Computed values

According to rev-vdW-DF2, SiCl3I adsorbed on Si-terminated NbSi2(10-12) has a ΔZPVE on adsorption of 0.01 eV, a q_ads (Bader) of -0.08 e, a work-function difference between the surface with and without the adsorbate, one adsorbate per 1.53 nm² of -0.28 eV and a highest harmonic vibrational frequency of the adsorbate of 572 cm-1.
According to rev-vdW-DF2, the elementary step CH3C(CH)O* + * → CH3C(C)O* + H* on Mo(321) has a r(C···H) of the scissile bond in the transition structure of 1.41 Å, a magnitude of the imaginary vibrational wavenumber at the saddle point, slab kept rigid of 624 cm-1, a Bader charge on the adsorbate in the transition state (net) of -1.51 e and a zero-point energy contribution to the forward activation barrier of -0.16 eV.
According to PBEsol on HSE06 geometries, a silicon dopant on a nitrogen site in wurtzite aluminum nitride (P63mc) (defect charge +1, total spin 1, approximate point group Cs) has a total spin population on the Al atoms of 0.47 electrons, a total spin population on the N atoms of 0.65 electrons and a total spin population on the Si atoms of 0.89 electrons.
At the PBEsol on rescaled r2SCAN geometries level, a free-standing (100) slab, 0.77 nm thick, of iridium (Fm-3m) (thickness: 4 atomic layers, top-side adsorbate: ordered N at 6.7 atoms/nm², temperature: 300 K, transport direction: [001]) (remark: not checked against measurements) shows a ballistic conductance per unit width at E − EF = -0.2 eV of 14.7 G₀/nm, a ballistic conductance per unit width at E − EF = -0.1 eV of 15.0 G₀/nm, a ballistic conductance per unit width at E − EF = +0.1 eV of 13.5 G₀/nm and a ballistic conductance per unit width at E − EF = +0.2 eV of 14.8 G₀/nm.
At the HSE06 ΔSCF on r2SCAN geometries level, the hafnium-vacancy pair (Hf_Si–V_O) in α-quartz silicon dioxide (P3221) (charge 0, atom: Hf with 3 O at 1.90 to 1.92 Å, part of the defect) (remark: such values missed their lab check, which had only other elements; the frozen core may make Hf's shifts 10 to 20% too large) shows a Hf 4f core-level shift with respect to Hf_Si in the 0 charge state of 0.04 eV.
At the CCSD(T)//ωB97X-D3(BJ) level, the electron-attachment-induced fragmentation of vapor-phase BCl2Br into BClBr⁻ and neutral Cl (remark: not checked against measurements) shows a thermochemical threshold Eth(0 K) of 3.42 eV.
According to DD-r2SCAN, a rhenium dopant on a hafnium site in monoclinic hafnia (total magnetic moment 1 μB for q = -4 and 0 μB for q = -5) (remark: an unsure charge correction) has a (-4/-5) thermodynamic transition level above the valence band edge of 5.66 eV and a (-4/-5) thermodynamic transition level below the conduction band edge of 0.92 eV.
At the r2SCAN+rVV10 level, Zr(NEtMe)4 adsorbed on fluorinated α-Al2O3(0001), with 15.3 bridging F per nm² (non-dissociative adsorption, θ = 0.73 nm⁻²) shows an adsorbate net charge from Bader analysis of 0.05 e and an adsorption-induced vacuum level shift of 0.03 eV.
At the harmonic transition-state theory on optB88-vdW//rev-vdW-DF2 level, the elementary step CH3N(CH)CH2CH2N(CH2)CH3* → CH3N(C)CH2CH2N(CH2)CH3* + H* at the Al/Co-terminated (110) surface of CoAl (remark: the same calculation in rev-vdW-DF2 missed its lab check on barriers) shows a log10 of the forward rate constant in s⁻¹ at 200 °C of 11.8, a log10 of the forward rate constant in s⁻¹ at 300 °C of 12.3, a log10 of the forward rate constant in s⁻¹ at 400 °C of 12.6 and a log₁₀(k_−1/s⁻¹), reverse step, per site with θ = 1 for each reacting adsorbate, T = 300 °C of -1.7.
According to RPBE on PBEsol geometries, Ni_Rh at the 60° 1/2⟨110⟩ dislocation in rhodium metal (Fm-3m) (b = 1/2⟨110⟩, line direction ⟨110⟩, slip plane (111), defect spacing of 8.0 Å along the line) (remark: the same calculation in r2SCAN missed its lab check in other metals) has a segregation energy to the dislocation, sign chosen so that positive means attraction of 0.34 eV.
At the rev-vdW-DF2 level, adsorbed Ta(CH3)2 on Si-terminated TaSi2(10-12) shows a minimum adsorbate–surface Ta–Si distance of 2.59 Å, a shortest Ta-Ta bond length at the adsorbate/surface interface of 3.01 Å, a minimum adsorbate–surface C–Ta distance of 2.62 Å, a minimum adsorbate–surface H–Ta distance of 2.23 Å, a longest Ta-C bond length in the adsorbate of 2.24 Å and a longest C-H bond length in the adsorbate of 1.13 Å.
According to r²SCAN, interstitial H (charge +1) in a-InGaZnO4 at a low density of 4.75 g/cm³ (remark: not checked against measurements; a learned potential made the glass; without the cell's charged background, about 0.2 eV higher per unit of positive charge; with the core hole its sign may differ; some sites aren't minima in HSE06; some sites include a lasting rearrangement of the glass) has an average over 32 defect sites of the mean initial-state O 1s core-level binding-energy shift of non-hydroxyl O atoms within 4 Å of the defect, relative to the same atoms without the defect of 0.15 eV, an initial-state O 1s core-level shift (CLS) in binding energy, averaged over non-OH O within a 4 Å radius of the defect versus the same atoms in the pristine host, lowest among 32 defect sites of -0.22 eV and an initial-state O 1s BE shift (avg. over non-OH O within 4 Å of the defect vs. same atoms without it, max. of 32 sites) of 0.30 eV.